DFT results

formula; symmetry; case; theory; remark; F–In bond-stretching force constant (3 nearest In neighbours) [eV/Å²]; k_stretch(F–In) for the 4th nearest In [eV/Å²]; F–As bond-stretching force constant (6 nearest As neighbours) [eV/Å²]
zinc-blende InAs; F-43m; interstitial F, charge -1; PBEsol; the host's gap nearly or wholly closes in this functional; 0.1; 0.1; 1.0